We ran DFT-PBE on ordered Ga<sub>0.375</sub>Al<sub>0.625</sub>As (space group P3m1) (biaxially strained by +2.4% in the (11-20) plane, cell otherwise fixed) and found that its computed smallest direct gap is 0.423 eV.